Be3CdS3Se (space group Pmm2, orthorhombic), +3% uniaxial strain along [100] by MACE-MPA-0 (machine-learned potential) => atomic volume 18.1 Å^3/atom